DFT results

| Formula | Space group | Case | Functional | Remark | Formation energy [eV per atom] |
|---|---|---|---|---|---|
| VNi5 | C2/m | - | DFT-r2SCAN | - | -0.13 |
| LaBaN | P4/nmm, No. 129 | - | DFT-HSE06 | doubtful: it includes the strain energy of another functional's geometry | -0.79 |
| CuAgCr2 | P4/mmm, No. 123 | - | DFT-PBEsol | - | 0.41 |
| CoOBr | Pmmn, No. 59 | - | DFT-r2SCAN | doubtful: it includes the strain energy of another functional's geometry | -0.91 |
| YLuH2O2S2 | Pm | - | DFT-HSE06 | - | -2.20 |
| Pt4WTi5 | P4/mmm, No. 123 | - | DFT-PBEsol | - | -0.71 |
| Sc2SeO5 | Aem2, No. 39 | - | r2SCAN+rVV10 | - | -2.74 |
| InCuBa | C2/m, No. 12 | - | PET-OMat-S (machine-learned potential) | - | -0.24 |
| NaAgBaSe2 | Cmme, No. 67 | - | SevenNet-l3i5+D3(BJ) (machine-learned potential) | - | -1.07 |
| Al4In2P3As3 | P3m1, No. 156 | - | DFT-PBEsol | - | -0.38 |
| SnWS4 | P-4m2 | - | DFT-r2SCAN | - | -0.57 |
| TaCu3Se4 | I-42m, No. 121 | - | DFT-r2SCAN | - | -0.45 |
| Sn2CdPbSe4 | Cccm, No. 66 | - | PET-MAD-S 1.6 (machine-learned potential) | - | -0.52 |
| Al2YLaO6 | Pmma, No. 51 | ordering with Pmma symmetry, 67% of pairs unlike | DFT-PBEsol | - | -3.40 |
| ordered Mo0.5W0.5Al3 | C2/m, No. 12 | - | MACE-MPA-0 (machine-learned potential) | doubtful: it relaxed to a cell whose proportions differ from the given one's by over 8% | -0.25 |
| ordered Mg0.75Cd0.25TiN2 | P1, No. 1 | - | vdW-DF2 | doubtful: it includes the strain energy of another functional's geometry | -1.29 |
| Fe2LaSi2N | Cmmm, No. 65 | - | DFT-r2SCAN | not the ground state; doubtful: it includes the strain energy of another functional's geometry | -0.41 |
| AlCoGe | Pnma, No. 62 | - | PET-OMat-S (machine-learned potential) | - | -0.32 |
| ordered Hg0.75Zn0.25S0.25Te0.25Se0.5 | Amm2, No. 38 | - | PET-OMAD-S (machine-learned potential) | - | -0.24 |
| Ni3AgSb2Bi | Cm, No. 8 | - | MACE-MPA-0 (machine-learned potential) | - | -0.04 |
| Ru2Sb3 | R-3c, No. 167 | - | DFT-HSE06 | - | -0.24 |
| Ru2BaAsP | I4mm, No. 107 | - | DFT-PBEsol | - | -0.85 |
| ordered OsAsTe0.5Se0.5 | P-1, No. 2 | - | DFT (LDA) | doubtful: it includes the strain energy of another functional's geometry | -0.25 |
| ZnBeCu4Ge2Se6Te2 | Pm, No. 6 | - | BEEF-vdW | - | -0.29 |